* Co(CO)4 adsorbed on Al/Co-terminated CoAl(110) precovered with 3.3 C2H5 per nm², 0.91 nm² cell: rev-vdW-DF2 (remark: it may split as it lands) minimum Co(ads)-Co(surf) bond distance 2.48 Å, d(Co_ads–Al_surf), shortest 2.63 Å, d(C_ads–Co_surf), shortest 1.82 Å, r_max(Co–C), adsorbate-internal bonds 1.98 Å, r_max(C–O), adsorbate-internal bonds 1.19 Å